With r2SCAN shifted to the HSE06 gap, we obtain for Rb2TeF8 (Imm2) an onset of direct absorption at 1 per μm of 5.92 eV, a calculated onset above band gap of 0.73 eV, an onset of direct absorption at 10 per μm of 6.23 eV, a direct absorption at 589 nm of 0.00 per μm and an efficiency of an ideal solar cell 0.5 μm thick by direct absorption of 0.0 %. With r2SCAN shifted to the HSE06 gap, we obtain for CaMg6ZnO8 (P4/mmm) an onset of direct absorption at 1 per μm of 5.57 eV, a calculated onset above band gap of 0.77 eV, an onset of direct absorption at 10 per μm of 6.22 eV, a direct absorption at 589 nm of 0.00 per μm and an efficiency of an ideal solar cell 0.5 μm thick by direct absorption of 0.0 %. Calculations on Cs2OSeCl4 (Cmcm) with r2SCAN+rVV10 shifted to the HSE06 gap yield an onset of direct absorption at 1 per μm of 4.19 eV, a calculated onset above band gap of 0.18 eV, an onset of direct absorption at 10 per μm of 4.23 eV, a direct absorption at 589 nm of 0.00 per μm and an efficiency of an ideal solar cell 0.5 μm thick by direct absorption of 0.0 %. Calculations on Pr4Si3S12 (R3c) with r2SCAN shifted to the HSE06 gap (remark: 4f levels left out) yield an onset of direct absorption at 1 per μm of 3.34 eV, a calculated onset above band gap of 0.35 eV, an onset of direct absorption at 10 per μm of 3.92 eV, a direct absorption at 589 nm of 0.00 per μm and an efficiency of an ideal solar cell 0.5 μm thick by direct absorption of 2.1 %. Calculations on Bi2O3 (bismuth oxide) (Fdd2) with r2SCAN shifted to the HSE06 gap+SOC yield an onset of direct absorption at 1 per μm of 2.85 eV, a calculated onset above band gap of 0.29 eV, an onset of direct absorption at 10 per μm of 3.12 eV, a direct absorption at 589 nm of 0.00 per μm and an efficiency of an ideal solar cell 0.5 μm thick by direct absorption of 5.8 %. With r2SCAN+rVV10 shifted to the HSE06 gap, we obtain for K6ZnS4 (P63mc) an onset of direct absorption at 1 per μm of 3.07 eV, a calculated onset above band gap of 0.08 eV, an onset of direct absorption at 10 per μm of 3.85 eV, a direct absorption at 589 nm of 0.00 per μm and an efficiency of an ideal solar cell 0.5 μm thick by direct absorption of 4.0 %. Calculations on KMnRhCl6 (P312) with r2SCAN+U+rVV10 shifted to the HSE06 gap yield an onset of direct absorption at 1 per μm of 3.38 eV, a calculated onset above band gap of 0.19 eV, an onset of direct absorption at 10 per μm of 3.60 eV, a direct absorption at 589 nm of 0.00 per μm and an efficiency of an ideal solar cell 0.5 μm thick by direct absorption of 1.9 %. Calculations on C14H8Cl5O3PS (P-1) with r2SCAN+rVV10 shifted to the HSE06 gap yield an onset of direct absorption at 1 per μm of 4.57 eV, a calculated onset above band gap of 0.03 eV, an onset of direct absorption at 10 per μm of 4.79 eV, a direct absorption at 589 nm of 0.00 per μm and an efficiency of an ideal solar cell 0.5 μm thick by direct absorption of 0.0 %. With r2SCAN shifted to the HSE06 gap, we obtain for Pb2ZrTiO6 (PZT 50/50) (Cm) an onset of direct absorption at 1 per μm of 3.93 eV, a calculated onset above band gap of 0.04 eV, an onset of direct absorption at 10 per μm of 4.61 eV, a direct absorption at 589 nm of 0.00 per μm and an efficiency of an ideal solar cell 0.5 μm thick by direct absorption of 0.1 %. Calculations on FrNiTiOF5 (Imma) with r2SCAN+U shifted to the HSE06 gap yield an onset of direct absorption at 1 per μm of 4.59 eV, a calculated onset above band gap of 0.03 eV, an onset of direct absorption at 10 per μm of 4.81 eV, a direct absorption at 589 nm of 0.00 per μm and an efficiency of an ideal solar cell 0.5 μm thick by direct absorption of 0.0 %. Calculations on NaLi5Cl6 (C2/m) with r2SCAN shifted to the HSE06 gap yield an onset of direct absorption at 1 per μm of 7.46 eV, a calculated onset above band gap of 0.01 eV, an onset of direct absorption at 10 per μm of 8.01 eV, a direct absorption at 589 nm of 0.00 per μm and an efficiency of an ideal solar cell 0.5 μm thick by direct absorption of 0.0 %. Calculations on Ba2Ge5Si3O18 (P-6) with r2SCAN shifted to the HSE06 gap yield an onset of direct absorption at 1 per μm of 6.09 eV, a calculated onset above band gap of 0.75 eV, an onset of direct absorption at 10 per μm of 6.71 eV, a direct absorption at 589 nm of 0.00 per μm and an efficiency of an ideal solar cell 0.5 μm thick by direct absorption of 0.0 %.